Calculated properties

[PBEsol+SOC] TaGe2 [P6222]: plasma energy = 3.7 eV, root mean square Fermi speed = 0.45 ×10⁶ m/s, states of both spins at Fermi level = 0.41 per eV per atom, electron phonon coupling lambda = 0.51, transport electron phonon coupling = 0.49, phonon energy below which half of the transport coupling lies = 16 meV
[r2SCAN] YbZn2Sb2 [P-3m1]: plasma energy = 1.7 eV, root mean square Fermi speed = 0.37 ×10⁶ m/s, states of both spins at Fermi level = 0.19 per eV per atom, electron phonon coupling lambda = 0.12, transport electron phonon coupling = 0.18, phonon energy below which half of the transport coupling lies = 5.7 meV
[r2SCAN] MoP2 [Cmc21]: plasma energy = 2.1 eV, root mean square Fermi speed = 0.38 ×10⁶ m/s, coupling weighted logarithmic mean phonon energy = 30 meV, coupling weighted root mean square phonon energy = 35 meV, lambda times mean square phonon energy = 220 meV², phonon energy below which half of lambda lies = 29 meV
[r2SCAN] SrRh2Sn2 [P4/nmm]: plasma energy (a) = 4.1 eV, plasma energy (c) = 2.3 eV
[r2SCAN] Cu3Sn [P63/mmc]: plasma energy = 7.4 eV, root mean square Fermi speed = 1.08 ×10⁶ m/s, coupling weighted logarithmic mean phonon energy = 11 meV, coupling weighted root mean square phonon energy = 14 meV, lambda times mean square phonon energy = 60 meV², phonon energy below which half of lambda lies = 12 meV
[PBEsol+SOC] TaW3 [P2/m]: plasma energy = 6.2 eV, root mean square Fermi speed = 0.82 ×10⁶ m/s, states of both spins at Fermi level = 0.36 per eV per atom, electron phonon coupling lambda = 0.16, transport electron phonon coupling = 0.17, phonon energy below which half of the transport coupling lies = 20 meV
[PBEsol+SOC] ZrTi3Sb2P2 [P3m1]: plasma energy = 2.1 eV, root mean square Fermi speed = 0.31 ×10⁶ m/s, states of both spins at Fermi level = 0.30 per eV per atom, electron phonon coupling lambda = 0.13, transport electron phonon coupling = 0.15, phonon energy below which half of the transport coupling lies = 27 meV
[r2SCAN] BaRu2Ge2 [Fddd]: plasma energy = 1.7 eV, root mean square Fermi speed = 0.26 ×10⁶ m/s, states of both spins at Fermi level = 0.33 per eV per atom, electron phonon coupling lambda = 0.20, transport electron phonon coupling = 0.20, phonon energy below which half of the transport coupling lies = 14 meV
[r2SCAN] LaNi2Ga5 [Immm]: plasma energy (a) = 5.4 eV, plasma energy (b) = 4.3 eV, plasma energy (c) = 5.2 eV
[PBEsol] FeNi7 [Fm-3m]: plasma energy (carriers by spin, majority) = 5.2 eV, states at Fermi level (carriers by spin, majority) = 0.16 per eV per atom, electron phonon coupling lambda (carriers by spin, majority) = 0.058, transport electron phonon coupling (carriers by spin, majority) = 0.058, plasma energy (carriers by spin, minority) = 3.2 eV, states at Fermi level (carriers by spin, minority) = 1.04 per eV per atom
[r2SCAN] ScS [P63/mmc]: plasma energy (a) = 3.2 eV, plasma energy (c) = 1.8 eV
[PBEsol+SOC] Sn2Se3 [P-3m1]: plasma energy = 3.4 eV, root mean square Fermi speed = 0.56 ×10⁶ m/s, states of both spins at Fermi level = 0.35 per eV per atom, electron phonon coupling lambda = 0.72, transport electron phonon coupling = 0.72, phonon energy below which half of the transport coupling lies = 8.7 meV
[PBEsol+SOC] TiTe4 [P4/mcc]: plasma energy (a) = 1.9 eV, plasma energy (c) = 1.8 eV
[r2SCAN] CaRu2Ge2 [I4/mmm]: plasma energy (a) = 3.3 eV, plasma energy (c) = 2.2 eV
[PBEsol+SOC] HfZr5 [P6/mmm]: plasma energy = 3.9 eV, root mean square Fermi speed = 0.42 ×10⁶ m/s, states of both spins at Fermi level = 0.74 per eV per atom, electron phonon coupling lambda = 0.47, transport electron phonon coupling = 0.47, phonon energy below which half of the transport coupling lies = 14 meV
[r2SCAN] CaGaGe [P63/mmc]: plasma energy (a) = 1.8 eV, plasma energy (c) = 2.9 eV
[PBEsol+SOC] YTe2 [P4/nmm]: plasma energy (a) = 5.7 eV, plasma energy (c) = 0.67 eV
[PBEsol+SOC] CaPt3P [P4/nmm]: plasma energy (a) = 3.1 eV, plasma energy (c) = 4.1 eV
[r2SCAN] Sc5As4S [Immm]: plasma energy = 3.5 eV, root mean square Fermi speed = 0.68 ×10⁶ m/s, coupling weighted logarithmic mean phonon energy = 25 meV, coupling weighted root mean square phonon energy = 27 meV, lambda times mean square phonon energy = 120 meV², phonon energy below which half of lambda lies = 29 meV
[r2SCAN] Ti2Pd3 [Cmcm]: plasma energy = 3.0 eV, root mean square Fermi speed = 0.29 ×10⁶ m/s, states of both spins at Fermi level = 0.64 per eV per atom, electron phonon coupling lambda = 0.40, transport electron phonon coupling = 0.40, phonon energy below which half of the transport coupling lies = 12 meV
[r2SCAN] ScAg3 [Pmmn]: plasma energy (a) = 4.7 eV, plasma energy (b) = 5.1 eV, plasma energy (c) = 3.7 eV
[r2SCAN] Li2PtIn [F-43m]: plasma energy = 7.2 eV, root mean square Fermi speed = 0.96 ×10⁶ m/s, states of both spins at Fermi level = 0.34 per eV per atom, electron phonon coupling lambda = 0.41, transport electron phonon coupling = 0.41, phonon energy below which half of the transport coupling lies = 7.8 meV
[PBEsol+SOC] Mo2RhPt [Pmm2]: plasma energy = 5.7 eV, root mean square Fermi speed = 0.58 ×10⁶ m/s, coupling weighted logarithmic mean phonon energy = 22 meV, coupling weighted root mean square phonon energy = 23 meV, lambda times mean square phonon energy = 170 meV², phonon energy below which half of lambda lies = 23 meV
[PBEsol+SOC] Y2Au3GaAl4 [P-4m2]: plasma energy (a) = 5.3 eV, plasma energy (c) = 3.3 eV